DFT results

Within DFT-r2SCAN, interstitial H near the interface of Al2SiO5 on GaN(0001) (2.8 Å into the amorphous Al2SiO5 from interface 2, the N face, (000-1), of GaN against Al2SiO5, bonded to 1 O at charge +1, bonded to 1 Al at charge -1) (remark: one site in one model; shallow levels aren't counted; its depth differs with its charge) is found to have a q (E$_{VBM}$ ≤ E$_F$ ≤ E$_{CBM}$, GaN) of 1 e. Within DFT-HSE06, substitutional Al on the Ga site near the interface of Al$_{0.25}$Ga$_{0.75}$N grown pseudomorphically on GaN(0001) (4.2 Å deep in GaN from interface 2, the N-polar (000-1) face of GaN in contact with Al$_{0.25}$Ga$_{0.75}$N, 4-fold N coordinated) (remark: one site in one model; shallow levels aren't counted) is found to have a q (E$_{VBM}$ ≤ E$_F$ ≤ E$_{CBM}$, GaN) of 0.00 e. a •N≡Ga3 dangling bond with an added H, near the interface of HfO$_2$ on GaN(0001) (in the GaN, 1.2 Å away from interface 2 with HfO$_2$, nitrogen face (000-1)) was studied in DFT-HSE06 (remark: one site in one model; shallow levels aren't counted; a lower structure may be missing), where its q (E$_{VBM}$ ≤ E$_F$ ≤ E$_{CBM}$, GaN) equals 0.00 e. Within TASK, substitutional Ga on the Al site near the interface of Al$_2$O$_3$ on GaN(0001) (2.8 Å inside the a-Al$_2$O$_3$ layer, measured from interface 1 with the Ga-face (0001) of GaN, site bonded to 6 O atoms) (remark: one site in one model; shallow levels aren't counted) is found to have a q (E$_{VBM}$ ≤ E$_F$ ≤ E$_{CBM}$, GaN) of 0.00 e.